{"formula": "Pd₃S₄Br₂", "sg": "C2/m, No. 12", "xc": "evGW0", "theoretical VBM–CBM gap [eV]": 1.17}
{"formula": "L10 CuAu", "sg": "P4/mmm, No. 123", "xc": "PBE", "theoretical VBM–CBM gap [eV]": 0.00}